Simulation summary

tetragonal ErBi₂O₄Cl (No. 123) by PBEsol => hole conductivity effective mass (directional harmonic mean) 2.882 m_e, highest spin moment of any atom 2.855 μB
orthorhombic BiInS₂Te (No. 44), 4 GPa by PBE (remark: doubtful) => hole conductivity effective mass (directional harmonic mean) 1.337 m_e
trigonal ordered Hg₀.₂₅Cd₀.₇₅S (No. 156), lattice fixed to that of HgZn₃S₄ by PBE => hole conductivity effective mass (directional harmonic mean) 0.291 m_e
monoclinic CaCdSi₂O₆ (No. 15) by r2SCAN => hole conductivity effective mass (directional harmonic mean) 2.179 m_e